DFT results

DFT (PBE) predicts that orthorhombic ZrSi2 (zirconium disilicide) in #63 has a density of states within about 0.2 eV of the Fermi level of 0.231 states/eV per atom.